Computed values

Ti7NbN8 (space group C2/m) | GGA-PBE | mean density of states in a window of roughly ±0.4 eV centred on E_F 0.416 states/eV per atom